{"compound": "PtAuBi3", "space_group": "P21/m", "method": "r2SCAN meta-GGA", "mean distance from the Pt site to its 9 nearest neighbours [Å]": 2.924}